{"formula": "polar o-phase (Pca21) Hf0.5Zr0.5O2 (100) film with 6 layers of metal ions and vacuum on both sides", "case": "polar c axis, alternating Hf/Zr planes, 1 × (O → 2 F) per 26 Å² surface cell on each side", "xc": "LDA on r²SCAN+rVV10 geometries", "remark": "not checked against measurements; the bare film is only metastable", "E_sub per substitution of 2 F for one O on the pristine slab, using HF and producing H2O (negative when energetically favoured) [eV]": -2.832}
{"formula": "unsupported (101) thin film of polar orthorhombic HfO2 (space group Pmn21) with a thickness of 6 metal-atom layers", "case": "indexed on a 3.4 × 5.1 × 3.8 Å cell, 1 H2O adsorbed on each face per 26 Å² cell, faces labelled by the as-cut polarization", "xc": "r²SCAN on r²SCAN+rVV10 geometries", "remark": "the same calculation in r2SCAN+rVV10 missed its lab check; the film left that phase as it relaxed, and what it became depends on the search; rough, as the bare film leaves this phase", "[E(slab + n H2O) − E(bare slab) − n E(H2O)]/n [eV]": -1.652}
{"formula": "a free-standing (010) film of 6 cation layers cut from polar orthorhombic (Pca21) ZrO2", "case": "polar axis c, with 1 × (3 O replaced by 2 N) on each face per 27 Å² cell", "xc": "r²SCAN on r²SCAN+rVV10 geometries", "remark": "not checked against measurements; the bare film is only metastable", "net energy cost per swap of 3 O in the bare film for 2 N, supplied by NH3 with loss of H2O (negative if downhill) [eV]": 4.949}